DFT results

the gas-phase dissociative electron attachment e⁻ + Ti(NMe2)4 → Ti(NMe2)3⁻ + NMe2 was studied in r2SCAN-D4//ωB97X-D3(BJ) (remark: not checked against measurements; a ground state's spin is unsure), where its thermochemical onset at 0 K equals 3.32 eV.